Calculated properties

When an In atom (bonded to 5 O; 2.48 Å from the defect) at interstitial H (charge +1; as a hydroxyl; nearest metals Zn at 2.3 Å, In at 2.5 Å, In at 2.6 Å, Ga at 2.8 Å and Zn at 3.0 Å) in amorphous InGaZnO4 is calculated with HSE06 on r2SCAN geometries (remark: such values missed their lab check, which had only other elements; a learned potential made the glass), the quadrupole coupling constant C_Q of ¹¹⁵In is 289 MHz.

When an In atom (bonded to 5 O; 3.44 Å from the defect) at an O vacancy holding one H (charge -1; as H on metal; the missing O was bonded to 3 In; nearest metals In at 1.7 Å, In at 1.9 Å, In at 2.4 Å, Ga at 3.4 Å and In at 3.4 Å) in a-InGaO (In:Ga = 1:1) is calculated with HSE06 on r2SCAN geometries (remark: such values missed their lab check, which had only other elements; a learned potential made the glass; metals trap two of the electrons, and in HSE06 such forms are almost never as stable as charge +1), the quadrupole coupling constant C_Q of ¹¹⁵In is 341 MHz.

We ran LAK on r2SCAN geometries on an In atom (neighbours O at 2.12, 2.15, 2.15 and 2.26 Å; H at 1.79 Å; nearest metal Ga at 3.08 Å; 1.79 Å from the defect) at an O vacancy holding one H (charge +1; as H on metal; the missing O was bonded to 4 In; nearest metals In at 2.0 Å, In at 2.3 Å, In at 2.6 Å, In at 2.6 Å and In at 3.5 Å) in amorphous indium gallium zinc oxide with an atomic ratio of In:Ga:Zn = 4:1:1 (remark: such values missed their lab check, which had only other elements; a learned potential made the glass) and found that its quadrupole coupling constant C_Q of ¹¹⁵In is 385 MHz and its quadrupolar asymmetry parameter η_Q is 0.68.

When an In atom (bonded to 5 O; 2.86 Å from the defect) at interstitial H (charge -1; as a hydroxyl; nearest metals Zn at 2.3 Å, Ga at 2.4 Å, In at 2.6 Å, In at 2.6 Å and In at 2.9 Å) in amorphous In-Ga-Zn oxide (In:Ga:Zn = 10:1:1) is calculated with HSE06 on r2SCAN geometries (remark: such values missed their lab check, which had only other elements; a learned potential made the glass; it may ionize in a larger cell; metals trap two of the electrons, and in HSE06 such forms are almost never as stable as charge +1; includes a lasting rearrangement of the glass), the quadrupole coupling constant C_Q of ¹¹⁵In is 215 MHz.

We ran HSE06 on r2SCAN geometries on an In atom (bonded to 6 O; to 5 O without the defect; 3.64 Å from the defect) at interstitial H (charge -1; as H on metal; nearest metals Ga at 1.6 Å, Zn at 2.4 Å, In at 2.7 Å, In at 3.3 Å and In at 3.3 Å) in amorphous indium gallium zinc oxide with an atomic ratio of In:Ga:Zn = 2:1:1 (remark: such values missed their lab check, which had only other elements; a learned potential made the glass; usually not the lowest form at this charge; the sign means little, as η is near 1) and found that its quadrupole coupling constant C_Q of ¹¹⁵In is 214 MHz.

When an In atom (bonded to 6 O at 2.11 to 2.32 Å) in amorphous indium gallium zinc oxide with an atomic ratio of In:Ga:Zn = 5:1:3 (defect-free, quenched sample 2) is calculated with r2SCAN with semicore states (remark: such values missed their lab check, which had only other elements; a learned potential made the glass), the quadrupole coupling constant C_Q of ¹¹⁵In is 206 MHz.

When an In atom (bonded to 6 O; 2.70 Å from the defect) at an O vacancy holding two H (charge +2; as one H on metal and a hydroxyl; the missing O was bonded to 1 In and 2 Ga; nearest metals Ga at 1.8 Å, In at 2.1 Å, Ga at 2.2 Å, In at 3.3 Å and Ga at 3.6 Å) in a-InGaO (In:Ga = 1:2) is calculated with HSE06 on r2SCAN geometries (remark: such values missed their lab check, which had only other elements; a learned potential made the glass; the structure isn't a minimum in HSE06), the quadrupole coupling constant C_Q of ¹¹⁵In is -167 MHz.

When an In atom (bonded to 6 O at 2.07 to 2.39 Å) in amorphous indium gallium zinc oxide with an atomic ratio of In:Ga:Zn = 3:1:2 (defect-free, quenched sample 5) is calculated with LAK on r2SCAN geometries (remark: such values missed their lab check, which had only other elements; a learned potential made the glass), the quadrupole coupling constant C_Q of ¹¹⁵In is -226 MHz.

When an In atom (bonded to 5 O; 2.14 Å from the defect) at an O vacancy (charge +2; the missing O was bonded to 4 In; nearest metals In at 2.1 Å, In at 2.2 Å, In at 2.3 Å, In at 2.7 Å and In at 3.5 Å) in In2O3 in the amorphous state is calculated with HSE06 on r2SCAN geometries (remark: such values missed their lab check, which had only other elements; a learned potential made the glass; the structure isn't a minimum in HSE06; includes a lasting rearrangement of the glass), the quadrupole coupling constant C_Q of ¹¹⁵In is -187 MHz.

When an In atom (bonded to 5 O; 2.12 Å from the defect) at an O vacancy (charge +2; the missing O was bonded to 1 In and 3 Zn; nearest metals In at 2.1 Å, Zn at 2.3 Å, Zn at 2.5 Å, Zn at 2.8 Å and Ga at 3.4 Å) in amorphous In-Ga-Zn oxide (In:Ga:Zn = 1:1:2) is calculated with HSE06 on r2SCAN geometries (remark: such values missed their lab check, which had only other elements; a learned potential made the glass), the quadrupole coupling constant C_Q of ¹¹⁵In is 301 MHz.

We ran DFT-r2SCAN on an In atom (with a share of the trapped electrons; neighbours O at 2.15, 2.19, 2.19 and 2.19 Å; nearest metal Zn at 2.76 Å; 1.76 Å from the defect) at an O vacancy (charge 0; the missing O was bonded to 1 In, 1 Ga and 1 Zn; nearest metals Zn at 1.7 Å, In at 1.8 Å, Ga at 2.4 Å, Zn at 2.9 Å and In at 3.2 Å) in amorphous indium gallium zinc oxide with an atomic ratio of In:Ga:Zn = 2:1:2 (remark: such values missed their lab check, which had only other elements; a learned potential made the glass) and found that its quadrupole coupling constant C_Q of ¹¹⁵In is 336 MHz and its quadrupolar asymmetry parameter η_Q is 0.14.

When an In atom (bonded to 6 O; 2.71 Å from the defect) at interstitial H (charge -1; as H on metal; nearest metals Ga at 1.8 Å, In at 2.0 Å, In at 2.7 Å, In at 3.0 Å and Ga at 3.0 Å) in amorphous indium gallium zinc oxide with an atomic ratio of In:Ga:Zn = 2:2:1 is calculated with DFT-r2SCAN (remark: such values missed their lab check, which had only other elements; a learned potential made the glass; usually not the lowest form at this charge), the quadrupole coupling constant C_Q of ¹¹⁵In is 174 MHz and the quadrupolar asymmetry parameter η_Q is 0.15.